Calculated properties

Within r²SCAN, a tetragonal barium hafnium oxide Ba3Hf5O13(103) slab in No. 119 is found to have a surface energy σ of 1.31 J m-2.
a tetragonal B3CaN(001) slab in No. 127 was studied in r²SCAN, where its surface energy σ equals 1.37 J m-2.
Within r2SCAN+rVV10, a monoclinic C4Hf8N3(20-1) slab in No. 12 is found to have a surface energy σ of 2.18 J m-2.
The (10-10) surface of SrZnSi in P63/mmc was studied in r²SCAN, where its surface energy σ equals 0.87 J m-2.
The (411) surface of Th3Ni3Sb4 in I-43d (no spin) was studied in r²SCAN (remark: may be polar), where its surface energy σ equals 1.41 J m-2.
a triclinic thulium bismuth oxide Tm3Bi13O24(101) slab in No. 1 was studied in r²SCAN, where its surface energy σ equals 0.51 J m-2.
a monoclinic bismuth magnesium telluride Bi2MgTe4(001) slab in No. 12 was studied in r2SCAN+rVV10, where its surface energy σ equals 0.26 J m-2.
Within GGA-PBEsol, a trigonal intermetallic Co3Ir2Ga4Al2(0001) slab in No. 164 (no spin) is found to have a surface energy σ of 1.67 J m-2.
Within r²SCAN, the (10-10) surface of hexagonal Ga2S3 in P61 is found to have a surface energy σ of 0.49 J m-2.
The (211) surface of cuprite (cuprous oxide) was studied in r2SCAN+U+rVV10 (remark: may be polar), where its surface energy σ equals 1.33 J m-2.
Within r²SCAN, a triclinic bismuth titanium oxide Bi8Ti16O43(010) slab in No. 1 is found to have a surface energy σ of 0.87 J m-2.
Within r²SCAN, an orthorhombic cesium platinum oxide CsPt3O6(011) slab in No. 63 is found to have a surface energy σ of 0.49 J m-2.